DFT results

Crystal; Case; Theory; Remark; Result
regular Si-Si bond with an added F atom near the SiO2/Si0.5Ge0.5(001) interface, Si0.5Ge0.5 strained to Si; 1.6 Å deep in Si0.5Ge0.5, measured from interface 1; DFT-r2SCAN; "one site in one model; its depth differs with its charge; the same calculation in HSE06 missed its lab check"; (+1/-1) charge transition level above the VBM of Si0.5Ge0.5 0.11 eV
initially clean GaN(10-10) with 4.1 nm⁻² of N replaced, each by 3 F; A = 0.99 nm² per surface cell; HSE06//r²SCAN+rVV10; -; change in the vacuum level from the unmodified surface, with potentials aligned deep in the slab 2.73 eV
amorphous In-Ga-Zn-O (In:Ga:Zn = 2:1:3); "Zn atom (with a share of the trapped electrons; neighbours O at 1.95 and 2.01 Å; nearest metal Zn at 2.43 Å; 1.57 Å from the defect) at an O vacancy (charge 0; the missing O was bonded to 1 In, 1 Ga and 2 Zn; nearest metals Zn at 1.6 Å, Zn at 1.6 Å, In at 2.0 Å, Ga at 2.3 Å and Zn at 3.3 Å)"; HSE06 ΔSCF on r²SCAN geometries; "not checked against measurements; a learned potential made the glass"; Zn 2p BE shift vs. mean Zn BE of the defect-free film 0.05 eV
zero-bias junction of w-Al0.67Sc0.33N(0001) with Ti-terminated TiN(111) on both sides; 8 cation planes, ordered alloy, zigzag minority-cation chains, rock-salt TiN matched to film, abrupt, single domain, W-for-metal swap in the first electrode plane at the top interface, polarized toward the top interface; RPBE on r²SCAN+rVV10 geometries; "not checked against measurements; the electrode is strained by up to 5.6%; an electrode reconstructed"; electric field in the film perpendicular to the interfaces (positive in the polarisation direction) 4.0 MV/cm
TS3 structure on the Si–O cleavage pathway of Si(OH)2F-OSiH3 (a molecular model of SiO2) reacting with H3PO4 in water; "1 further explicit water, etchant at 1 mol/L, associative path; at this point: Si-O breaks"; ωB97M-V/SMD//B3LYP-D4; -; "Si–O(leaving group) Wiberg bond index 0.21; net atomic charge of the silicon centre from intrinsic atomic orbitals 1.97 e; charge of the departing O atom in the intrinsic atomic orbital basis -0.87 e"
pristine (001) facet of monoclinic-phase HfO2; ordered monolayer of the carboxylic acid C12H22O2 (R-COOH → RCOO* + H*, R = undec-10-enyl, H* on a surface anion); BEEF-vdW on rev-vdW-DF2 geometries; "this kind of calculation missed its lab check; at one density or more, includes a rearrangement of the surface"; most favorable packing density by energy per molecule (2.53 or 3.79) 2.53 molecules/nm²
CO adsorbed on Si-terminated IrSi(011) (axes b < a < c) precovered with 2.5 Cl per nm²; 1.57 nm² cell; rev-vdW-DF2; this method missed its lab check on clean surfaces; "energy of adsorption (negative = exothermic) -1.56 eV; ΔΔE_ads vs. clean surface (positive = weaker binding) -0.05 eV"
MnCl2(10-14) surface; reaction Mn* + 2 Cl* + 2 N2H4(g) → Mn vacancy + MnCl2(N2H4)2(g) at a top Mn atom (originally bonded to 5 Cl), A = 1.58 nm² per surface cell; r²SCAN+rVV10; not checked against measurements; total reaction energy per atom removed 0.43 eV